Calculated properties

| compound | system | method | remark | result |
|---|---|---|---|---|
| dissociation of SiH3OC(CH3)(CHC(CH3)(O))* into SiH2OC(CH3)(CHC(CH3)(O))* and H* on Si-terminated IrSi(011) (lattice parameters b < a < c) | - | r2SCAN+rVV10//rev-vdW-DF2 | the same calculation in rev-vdW-DF2 missed its lab check; a lower, chelated state may have been missed; the saddle has no imaginary mode on a rigid slab; it probably has a faster way to split; the saddle is mainly another motion than the bond's breaking; the top lies below the separated reactants or products | E_a from the adsorbed reactant -0.01 eV |
| the reaction MoO(NH2)Cl3* → MoO(HCl)(NH)Cl2* on Mo/N-terminated β-Mo2N(001) | - | rev-vdW-DF2 | this method missed its lab check; only an estimate, as no saddle converged | E_a from the adsorbed reactant 1.48 eV |
| ligand dissociation step Al(N(CH3)2)F_ads → AlF_ads + N(CH3)2_ads on the Al-terminated Al3Ta(110) slab | - | r2SCAN+rVV10//rev-vdW-DF2 | the same calculation in rev-vdW-DF2 missed its lab check | E_a from the adsorbed reactant 1.21 eV |
| the reaction NHN* → N2* + H* on Ni(111) | - | RPBE//rev-vdW-DF2 | - | E_a from the adsorbed reactant 0.84 eV |
| ligand dissociation step Ti(cyclo[CCHCHCHCHCH])(ad) → cyclo[CCHCHCHCHCH](ad) + Ti(ad) on the Al-terminated (110) facet of Al3Ti | - | rev-vdW-DF2 | this method missed its lab check; the saddle has no imaginary mode on a rigid slab; the program warned about an electronic state | E_a from the adsorbed reactant 1.92 eV |
| the reaction cyclo[C(CHCH2)CHCHCHCH]* → cyclo[C(CHCH)CHCHCHCH]* + H* on Ru(0001) | - | RPBE//rev-vdW-DF2 | - | E_a from the adsorbed reactant 0.50 eV |
| reaction AlH(acac)* → Al(acac)* + H* on Rh(111) | acac: acetylacetonate | RPBE//rev-vdW-DF2 | - | E_a from the adsorbed reactant 0.02 eV |
| the reaction CH3OH* → CH3* + OH* on Si-terminated CoSi2(111) | - | RPBE//rev-vdW-DF2 | - | E_a from the adsorbed reactant 1.07 eV; TS energy vs. gas-phase reactant 1.02 eV |
| the reaction Ti(NH2)Cl3* → TiCl3* + NH2* on N/Ti-terminated TiN(100) | - | r2SCAN+rVV10//rev-vdW-DF2 | the same calculation in rev-vdW-DF2 missed its lab check | E_a from the adsorbed reactant 1.89 eV |
| *SiI3CH3 → *SiI2CH3 + *I over Cu(111) | - | r2SCAN+rVV10//rev-vdW-DF2 | the same calculation in rev-vdW-DF2 missed its lab check | E_a from the adsorbed reactant 0.06 eV; TS energy vs. gas-phase reactant -1.09 eV |
| surface reaction BBB_ads → B2_ads + B_ads on Al3Sc(111), Al/Sc termination | - | rev-vdW-DF2 | this method missed its lab check; the surface itself rearranges | E_a from the adsorbed reactant 0.88 eV |
| loss of a C atom from CH3C* to the Mo(321) surface, leaving CH3* + C* | - | optB88-vdW//rev-vdW-DF2 | the same calculation in rev-vdW-DF2 missed its lab check | E_a from the adsorbed reactant 1.09 eV |